Q: What does HSE06 give for monoclinic Al3 As3 Ga2 Sb2 in Cm (remark: doubtful: it includes the strain energy of another functional's geometry)?
A: The mixing enthalpy with respect to Cm Al5Sb2As3 and Cm Ga5Sb2As3 is -10.14 meV per atom.